With transition-state theory on HSE06-D3(BJ)//r2SCAN+rVV10, we obtain for the reaction O-H* + VOCl3 → O-VCl3(OH)* (addition across a double bond) on α-cristobalite SiO2(101) with 4.9 single Si-OH groups per nm² (cell cross-section 1.63 nm² parallel to the surface) (remark: not checked against measurements; a lower path may exist) a log10 of the rate constant of crossing the barrier in s⁻¹ (from the adsorbed state, 300 °C) of 3.0 and a log10 of the rate constant of crossing the barrier in s⁻¹ (from the adsorbed state, 400 °C) of 4.3.